First-principles data

Crystal, Space group, Theory, Calculated band gap [eV]
B7NSb6, "R3, #146", r²SCAN, 1.36